Calculated properties

| Compound | Symmetry | Method | V_zz at the H nucleus [×10²¹ V/m²] | EFG asymmetry parameter η at the H site | H quadrupolar coupling magnitude [MHz] | H NQR frequency ν_NQR (highest line) [MHz] |
|---|---|---|---|---|---|---|
| rhombohedral C9H6N12S4Zn4 | R3m | r2SCAN+rVV10 | 2.82 | 0.10 | 0.195 | 0.151 |